Calculated properties

DFT-r2SCAN predicts that Ti2Mo2GeSi [P4mm] has a density of electronic states g(E) within roughly 0.2 eV on either side of the Fermi level of 0.620 states/eV per atom, a ħω_p (directional average) of 4.338 eV, a bare in-plane plasma frequency ωp,ab of 4.881 eV, an intraband plasma frequency ωp (E ∥ c) of 2.967 eV, a direction-averaged ρλ of 11.54 10⁻¹⁶ Ω m² and a resistivity–mean free path product in the basal plane of 9.520 10⁻¹⁶ Ω m².
WC predicts that NbVN2 [Imm2] has a density of electronic states g(E) within roughly 0.2 eV on either side of the Fermi level of 0.159 states/eV per atom and an average Fermi velocity of 2.656 10⁵ m/s.
DFT-PBEsol predicts that InB2As3 [Imm2] has a density of electronic states g(E) within roughly 0.2 eV on either side of the Fermi level of 0.054 states/eV per atom.
r²SCAN+rVV10 predicts that NiAuSn2 [P-3m1] has a density of electronic states g(E) within roughly 0.2 eV on either side of the Fermi level of 0.417 states/eV per atom, an average Fermi velocity of 7.855 10⁵ m/s, a ħω_p (directional average) of 6.523 eV, a bare in-plane plasma frequency ωp,ab of 7.137 eV, an intraband plasma frequency ωp (E ∥ c) of 5.077 eV and a direction-averaged ρλ of 10.35 10⁻¹⁶ Ω m².
DFT-HSE06 gives TaRh2Ga [P4/mmm] a density of electronic states g(E) within roughly 0.2 eV on either side of the Fermi level of 0.372 states/eV per atom and an average Fermi velocity of 7.552 10⁵ m/s.
DFT-r2SCAN predicts that RuLiZn2 [P4/mmm] has a density of electronic states g(E) within roughly 0.2 eV on either side of the Fermi level of 0.381 states/eV per atom, a ħω_p (directional average) of 5.517 eV, a bare in-plane plasma frequency ωp,ab of 5.945 eV, an intraband plasma frequency ωp (E ∥ c) of 4.543 eV, a direction-averaged ρλ of 11.07 10⁻¹⁶ Ω m² and a resistivity–mean free path product in the basal plane of 9.656 10⁻¹⁶ Ω m².
r²SCAN+SOC predicts that MgPd5 [Cmmm] (+1.2% biaxial strain in the (001) plane) has a density of electronic states g(E) within roughly 0.2 eV on either side of the Fermi level of 0.983 states/eV per atom, a ΔE vs. the undeformed cell of 1.997 meV/atom and a mean in-plane stress (negative in compression) of 1.496 GPa.
r²SCAN+rVV10 predicts that YbCu2Si2 [I4/mmm] (remark: doubtful: the average over energy may be far from the value at the Fermi level itself, and can even change the other way) has a density of electronic states g(E) within roughly 0.2 eV on either side of the Fermi level of 1.135 states/eV per atom.